Ga₂CrSbO₈ in No. 65, 300 K | r2SCAN+U | median phonon MFP for thermal transport: 26 nm | median group speed of heat-conducting phonon modes: 3.9 km/s | τ_median of heat-conducting phonons: 5.3 ps
DyWO4Cl in C2/m, at 300 K | r²SCAN | median phonon MFP for thermal transport: 12 nm | median group speed of heat-conducting phonon modes: 2.3 km/s | τ_median of heat-conducting phonons: 4.8 ps
SrGa₂Te₄ in No. 66, 300 K | r2SCAN+rVV10 | median phonon MFP for thermal transport: 27 nm | median group speed of heat-conducting phonon modes: 1.6 km/s | τ_median of heat-conducting phonons: 15 ps
BaZn₂Si₂O₇ in No. 63, 600 K | r²SCAN | median phonon MFP for thermal transport: 12 nm | median group speed of heat-conducting phonon modes: 2.3 km/s | τ_median of heat-conducting phonons: 4.5 ps
MAX-phase Ta₂GaC, 300 K | r²SCAN | median phonon MFP for thermal transport: 49 nm | median group speed of heat-conducting phonon modes: 2.2 km/s | τ_median of heat-conducting phonons: 23 ps
CaMn₂PN in No. 63, 600 K | r²SCAN | median phonon MFP for thermal transport: 18 nm | median group speed of heat-conducting phonon modes: 3.5 km/s | τ_median of heat-conducting phonons: 5.0 ps
MgCuP in No. 62, 300 K | r²SCAN | median phonon MFP for thermal transport: 24 nm | median group speed of heat-conducting phonon modes: 2.9 km/s | τ_median of heat-conducting phonons: 7.6 ps
2H-tungsten(IV) telluride in No. 194, 600 K | r2SCAN+rVV10 | median phonon MFP for thermal transport: 58 nm | median group speed of heat-conducting phonon modes: 2.1 km/s | τ_median of heat-conducting phonons: 23 ps
LiHgPO₄ in No. 113, 300 K | r2SCAN+rVV10 | median phonon MFP for thermal transport: 17 nm | median group speed of heat-conducting phonon modes: 2.2 km/s | τ_median of heat-conducting phonons: 9.2 ps
InSbS₄ in No. 74, 300 K | r²SCAN | median phonon MFP for thermal transport: 73 nm | median group speed of heat-conducting phonon modes: 2.3 km/s | τ_median of heat-conducting phonons: 29 ps
Cr2S2IBr in Pmm2, at 600 K | r2SCAN+rVV10 | median phonon MFP for thermal transport: 13 nm | median group speed of heat-conducting phonon modes: 2.3 km/s | τ_median of heat-conducting phonons: 6.7 ps
Ca2FeN2 in C2/m, at 300 K | r²SCAN | median phonon MFP for thermal transport: 39 nm | median group speed of heat-conducting phonon modes: 3.5 km/s | τ_median of heat-conducting phonons: 10 ps